Simulation summary

Task: estimate the HSE06+D3(BJ)//r2SCAN+rVV10 result for one Sb adatom on Si(111):H (one H on each surface Si) (remark: not checked against measurements; it has partly or wholly broken a bond of the surface).
Answer: adatom binding energy relative to the free atom (negative = bound) -1.655 eV

Q: What does BEEF-vdW on rev-vdW-DF2 geometries give for an ordered monolayer of the alkene C14H25F3 (Ge-H* + R-CH=CH2 → Ge-CH2CH2R*, R = 12,12,12-trifluorododecyl) on hydrogen-terminated germanium (100) 2×1 surface with one hydrogen atom on every dimer atom (surface density 3.13 molecules per nm², 2 in each cell) (remark: not checked against measurements)?
A: The grafting energy per molecule from the vapour onto the ungrafted surface (favourable when negative) is -1.99 eV.